Computed values

Mn2ZrAs2 [No. 139]
functional: TPSS
remark: doubtful: it includes the strain energy of another functional's geometry
enthalpy of formation: -0.43 eV atom⁻¹

TiZrSi2O8 [No. 71], fixed ZrTiGe2O8 cell
functional: TASK
computed band gap: 2.20 eV